## reaction Ru(dmbd)(CO)3* + O* → Ru(CO)3* + CH3C(CH2)C(CH2)(CH3)O* on Ru(0001) precovered with 5.0 O per nm², 1.59 nm² cell, dmbd: 2,3-dimethylbutadiene
rev-vdW-DF2 results
remark: this method missed its lab check on clean surfaces' barriers; only an estimate, as no saddle converged
activation barrier with respect to the separately adsorbed reactants: 3.52 eV

## diamond cubic silicon, (Sb_Si–Se_Si) defect complex, spin state with total moment 0 μB for defect charge +1 and 1 μB for defect charge 0
HSE06 results
remark: it has rearranged away from the named sites
(+/0) donor level above the valence band: 1.03 eV
(+/0) donor level below the conduction band: 0.10 eV